DFT results

r2SCAN + T-matrix and Boltzmann transport predicts that Au on the Si site (AuSi) in β-Si3N4 (space group P63/m, No. 176) (q = -3, Au relaxed off-site, no electron–phonon scattering, defect density 1e20 cm⁻³, isotropic average) (remark: this method missed its lab check on dopants that give free carriers; the defect's scattering is probably a little low; this method makes the pure crystal's conductivity far too high) has a phonon thermal conductivity at 300 K with defect-induced force-constant changes but no mass difference of 61.5 W m-1 K-1. ωB97M-V//r2SCAN+rVV10 gives the reaction Hf(OiPr)4* + 4 H* (on O) → Hf vacancy holding 4 H + Hf(OiPr)4(g) at a top Hf atom (originally bonded to 6 O) on clean (-111) facet of m-HfO2 (A = 1.31 nm² per surface cell) (remark: not checked against measurements; crowded by its periodic images; the last uptake includes an O atom's return to its site) an energy cost of releasing the etch product from the surface into the gas phase of 4.88 eV. HSE06 on r2SCAN geometries gives an H atom (neighbours Ga at 1.55 Å (which has 3 O); nearest O at 2.50 and 2.67 Å) at an O vacancy holding one H (charge +1; as H on metal; the missing O was bonded to 2 Ga and 1 Zn; nearest metals Ga at 1.8 Å, Zn at 2.3 Å, Ga at 2.3 Å, Zn at 3.1 Å and Ga at 3.1 Å) in amorphous multicomponent oxide with In, Ga and Zn cations in a mole ratio of 1:3:6 (remark: such values missed their lab check, which had only other elements; a learned potential made the glass) a ²H NMR quadrupolar coupling parameter C_Q of 0.089 MHz and an asymmetry η_Q of the quadrupole coupling tensor of 0.04. RPBE gives YNi4Si (space group Cmmm, No. 65) (in the setting with a < b) (remark: not checked against measurements) a ρ₀λ product along a (constant mean free path approximation) of 15.4 ×10⁻¹⁶ Ω m², a (ρ₀λ)_b, constant mean free path of 9.87 ×10⁻¹⁶ Ω m², a ρλ along the c axis at constant λ of 10.7 ×10⁻¹⁶ Ω m² and a ρλ averaged over directions at constant λ of 11.6 ×10⁻¹⁶ Ω m². r2SCAN+rVV10 gives a single W adatom on one layer of pseudomorphic Mo on Ru(0001) (remark: not checked against measurements; the added element's arrangement is assumed) a minimum activation energy for surface diffusion by hopping of 0.285 eV. r2SCAN+rVV10 predicts that polar orthorhombic (Pca21) HfO2 with Pr on 12.5% of the cation sites and compensating vacancies on 3.12% of the O sites (stress-free, one quasi-random Hf28Pr4O62 cell, single domain, axis 1 the long one and 3 along the polarization as counted from fluorite) (remark: the polar phase is strongly distorted) has a frozen-ion piezoelectric stress coefficient e33 of 0.42 C/m², an e33, ionic part of -0.90 C/m² and a clamped-ion C33 of 446 GPa. DFT (r2SCAN) predicts that an In atom (with a share of the trapped electrons; neighbours O at 2.20, 2.26, 2.30 and 2.33 Å; nearest metal Zn at 2.67 Å; 1.78 Å from the defect) at an O vacancy holding one H (charge -1; as H on metal; the missing O was bonded to 1 In, 1 Ga and 1 Zn; nearest metals In at 1.8 Å, Zn at 1.9 Å, Ga at 2.1 Å, In at 2.7 Å and In at 3.5 Å) in amorphous InGaZnO4 (remark: a learned potential made the glass; it may ionize in a larger cell; metals trap two of the electrons, and in HSE06 such forms are almost never as stable as charge +1) has an increase in s-electron count within the atomic sphere relative to the same atom without the defect of 0.18. LAK on r2SCAN geometries predicts that an H atom (of a hydroxyl; nearest O at 0.975 and 2.08 Å; its O has Zn at 2.00 Å (which has 4 O), Ga at 2.01 Å (6 O), In at 2.31 Å (6 O)) at interstitial H (charge -1; as a hydroxyl; nearest metals Ga at 2.4 Å, In at 2.4 Å, Zn at 2.5 Å, Zn at 2.7 Å and In at 3.1 Å) in amorphous In-Ga-Zn oxide (In:Ga:Zn = 2:2:1) (remark: such values missed their lab check, which had only other elements; a learned potential made the glass; metals trap two of the electrons, and in HSE06 such forms are almost never as stable as charge +1; includes a lasting rearrangement of the glass) has a ²H NMR quadrupolar coupling parameter C_Q of 0.262 MHz and an asymmetry η_Q of the quadrupole coupling tensor of 0.02. ωB97M-V//PBE0-D3(BJ) gives the gas-phase reaction GeMe3(nPr) → GeHMe3 + propene (remark: not checked against measurements) a reaction enthalpy at 298 K of 105.1 kJ/mol, a ΔG (298 K, 1 bar) of 57 kJ/mol, a ΔG (500 K, 1 bar) of 22 kJ/mol and a ΔG (700 K, 1 bar) of -12 kJ/mol. DFT (r2SCAN) gives the 13 non-hydroxyl O atoms (those within 4 Å of the defect) at interstitial H (charge -1; as a hydroxyl; nearest metals Ga at 2.4 Å, Ga at 2.5 Å, In at 2.6 Å, Ga at 2.7 Å and In at 2.9 Å) in amorphous multicomponent oxide with In, Ga and Zn cations in a mole ratio of 1:4:1 (remark: not checked against measurements; a learned potential made the glass; metals trap two of the electrons, and in HSE06 such forms are almost never as stable as charge +1; includes a lasting rearrangement of the glass; without the cell's charged background, about 0.2 eV higher per unit of positive charge) a site-averaged initial-state O 1s CLBE shift relative to the same sites without the defect of -0.19 eV. r2SCAN+rVV10//rev-vdW-DF2 gives the reaction Ti(N(CH3)2)2(CH3)Cl* → Ti(N(CH3)2)2Cl* + CH3* on Al-terminated Al3Ti(110) (remark: this method puts whole depositions too far uphill) a ΔE_r (each adsorbed species calculated separately) of -0.01 eV. r2SCAN+rVV10 on r2SCAN geometries gives one impact of a neutral 35 eV Ar atom on rearranged form of amorphous SiO2 with F (incident along the normal, aimed at a point 0.1 Å from the middle of the widest gap between the top atoms, on a line that passes 1.84 Å from F 0.5 Å below the top and 1.56 Å from O 1.2 Å below the top, slab at 0 K, at the moment of the greatest force on the projectile) (remark: not checked against measurements; one trajectory, not a mean; a learned potential made the glass) a potential energy U, with U = 0 for the slab at rest and the projectile infinitely far away of 16.78 eV. r2SCAN with spin–orbit coupling + a Boltzmann size-effect model predicts that Ta3B2 (space group P4/mbm) (averaged over orientations, single crystal with fully diffuse surfaces) (remark: not checked against measurements; its bulk resistivity comes from a calculation that missed its lab check) has a resistivity at 295 K for a film thickness of 5 nm of 25.6 uOhm cm, a resistivity at 295 K for a film thickness of 10 nm of 18.3 uOhm cm, a resistivity at 295 K for a film thickness of 20 nm of 14.2 uOhm cm and a resistivity at 295 K for a film thickness of 50 nm of 11.7 uOhm cm. ωB97M-V//ωB97X-D3(BJ) predicts that loss of H⁺ from gas-phase IrH2Cl⁺ leaving neutral IrHCl (remark: not checked against measurements) has an E_diss at 0 K of 7.37 eV. RPBE on r2SCAN geometries predicts that the Mo interstitial (Mo(i)) in CoSi2 (space group Fm-3m, No. 225) (remark: not checked against measurements) has a Mo defect formation energy (reference: elemental bulk Mo) of 0.22 eV. CCSD(T)//PBE0-D3(BJ) gives the gas-phase reaction B(SH)3 → B(SH)2 + SH (remark: not checked against measurements) a bond dissociation energy at 298 K (as an enthalpy) of 416.6 kJ/mol. RPBE//r2SCAN+rVV10 gives the reaction Si2H6(g) → SiH3* + SiH3* (dissociative adsorption; SiH3 goes to the Ge atom and SiH3 to the Si atom) at neighbouring atoms of two dimers in one row (bare Si and bare Ge) on H/Si(001)-(2×1), H-covered everywhere but the reaction site (lateral cell area of 2.36 nm²) (remark: r2SCAN+rVV10 missed its lab check on barriers) a ΔE‡ (from the adsorbed state) of 0.44 eV, a transition-state energy relative to the separated reactants of 0.53 eV, an activation energy of the reverse reaction of 2.39 eV and a max(E_j − E_i) over all states i and later states j of the reaction path of 0.53 eV. r2SCAN+rVV10 predicts that the etch step (*Ge)(*GeH)2GeH + H2(g) → (*Ge)(*GeH)GeH2 + *GeH2 (H2 breaking the Ge-Ge chain bond) on Ge(110) surface with each topmost Ge atom bonded to one H atom (1.36 nm² slab model) has a length of the new Ge-H bond in the product (shorter of two) of 1.53 Å and a length of the new Ge-H bond in the product (longer of two) of 1.53 Å. DFT (r2SCAN) predicts that an O atom (bonded to 1 Ga and 2 Zn; 2.90 Å from the defect) at interstitial H (charge -1; as H on metal; nearest metals Ga at 1.6 Å, Zn at 1.8 Å, Ga at 3.0 Å, Ga at 3.3 Å and Zn at 3.4 Å) in amorphous In-Ga-Zn oxide (In:Ga:Zn = 1:3:2) (remark: such values missed their lab check; a learned potential made the glass; usually not the lowest form at this charge) has a C_Q(¹⁷O) of 5.61 MHz and an asymmetry η_Q of the quadrupole coupling tensor of 0.50. optB88-vdW//rev-vdW-DF2 predicts that the reaction SiCl* + H* → HCl* + Si* on Ni/Si-terminated NiSi(111) (remark: the same calculation in rev-vdW-DF2 missed its lab check) has a reaction barrier referenced to the separately adsorbed reactants of 1.77 eV. DD-r2SCAN predicts that migration of the C(Si)–v(Si) pair in diamond cubic Si (space group Fd-3m, No. 227) (path: the lowest for long-range travel, charge -1) (remark: a rival form or path lies close; the same calculation in r2SCAN missed its lab check) has a ΔV_m (> 0 if the migration barrier rises under compression) of -7.6 Å^3, a lowest slope of migration energy vs. tensile biaxial strain in the (001) plane among hop orientations of -200 meV/%, a rate of change of the diffusion barrier with equibiaxial tensile strain in the (001) plane, highest value over orientations of 285 meV/%, a min. dE_m/dε over orientations (uniaxial stress ∥ [110], tensile ε > 0) of -189 meV/% and a max. dE_m/dε over orientations (uniaxial stress ∥ [110], tensile ε > 0) of 265 meV/%. harmonic transition-state theory on rev-vdW-DF2 predicts that the SiClOH_ads → SiOH_ads + Cl_ads step on the Ru/Si-terminated surface of CsCl-type RuSi(110) (remark: this method missed its lab check on barriers) has a log10 of the forward rate coefficient in s⁻¹ at 200 °C of 6.6, a log10 of the forward rate coefficient in s⁻¹ at 300 °C of 7.7, a log10 of the forward rate coefficient in s⁻¹ at 400 °C of 8.4 and a log10 of the reverse rate coefficient in s⁻¹ per surface site at 300 °C, for unit coverages of the reacting species of 11.0. optB88-vdW//rev-vdW-DF2 gives WHCp adsorbed on W(110) (remark: the same calculation in rev-vdW-DF2 missed its lab check) a formation energy referenced to solid W and gas-phase CH4 and H2 of 3.91 eV. rev-vdW-DF2 gives the surface reaction CH3CH2C_ads → CH3CHC_ads + H_ads on single-crystal Co(0001) (remark: not checked against measurements) a ΔE_r (each adsorbed species calculated separately) of 0.06 eV. rev-vdW-DF2 predicts that a 3-atom Ta cluster on bare wurtzite ZnO(10-10) (lowest form found, including any reaction with the surface) (remark: the same calculation in r2SCAN+rVV10 missed its lab check; may include a change of the surface itself; it reacts with the surface, and a lower structure may well be missing) has a binding energy per atom relative to isolated adatoms (positive = bound) of 0.79 eV, an energy per atom relative to the bulk metal of -0.68 eV and a cohesive energy per atom of the adsorbed cluster, including its bonding to the surface, vs. free atoms (positive = bound) of 8.94 eV. r2SCAN+rVV10 gives a parallel-plate capacitor of wurtzite-type Al0.67Sc0.33N(0001) with both Al(111) plates grounded (8 cation planes thick, ordered alloy with zigzag chains of the rarer cation, fcc Al strained to fit the film, abrupt single-domain model, with 1/3 N added for each outermost cation at its top interface, polarized toward the top interface, planes counted from the interface that the polarization points away from) (remark: not checked against measurements; an electrode reconstructed) an out-of-plane polar cation–anion displacement in cation layer 7 of 0.49 Å and an out-of-plane polar cation–anion displacement in cation layer 8 of 0.53 Å. r2SCAN-D4//ωB97X-D3(BJ) gives the gas-phase dissociation FeCp(SiH3)(CO) → FeCp(SiH3) + CO (remark: not checked against measurements) a dissociation energy at 0 K of 1.81 eV. r2SCAN+rVV10 predicts that vacancy-compensated Ca-doped wurtzite Al0.67Sc0.33N (Ca on 12.5% of cation sites, vacancies on 4.17% of N sites) (no applied stress, one SQS realization with cell contents Al26Sc16Ca6N46) (remark: not checked against measurements) has a cell parameter a of 3.383 Å and a unit-cell dimension along the c axis of 4.900 Å. a collision-limit estimate on ωB97M(2)//PBE0-D3(BJ) gives the gas-phase reaction Hf(NHMe)(OMe)3 → Hf(OMe)3 + NHMe (remark: not checked against measurements) a common logarithm of an upper bound on the high-pressure-limit rate constant in s⁻¹ at 200 °C of -23.4, a common logarithm of an upper bound on the high-pressure-limit rate constant in s⁻¹ at 300 °C of -15.7 and a common logarithm of an upper bound on the high-pressure-limit rate constant in s⁻¹ at 400 °C of -10.3. r2SCAN-D4//ωB97X-D3(BJ) predicts that gaseous SnMeBr (name: bromo(methyl)tin) (remark: not checked against measurements) has an IE_v of 8.50 eV, an adiabatic ionization energy (AIE) of 8.27 eV, an EA (vertical) of 1.17 eV, an adiabatic EA of 1.35 eV and an anion VDE of 1.41 eV. r2SCAN with spin–orbit coupling + Boltzmann transport with a constant relaxation time gives Au2TiAl (space group Fm-3m, No. 225) (r2SCAN lattice parameters and atomic positions) (remark: the same calculation in r2SCAN missed its lab check on Hall coefficients for a constant mean free path; the lattice has imaginary phonons at 295 K in one or more functionals) a low-field ordinary Hall constant at 295 K (positive if hole-like) of -3.93 ×10⁻¹⁰ m³/C. HSE06 on r2SCAN geometries gives an O atom (bonded to 3 Ga at 1.86 to 1.93 Å) in amorphous In-Ga mixed oxide with a molar In-to-Ga ratio of 1:2 (defect-free quenched configuration #2) (remark: such values missed their lab check; a learned potential made the glass) a C_Q(¹⁷O) of 5.60 MHz.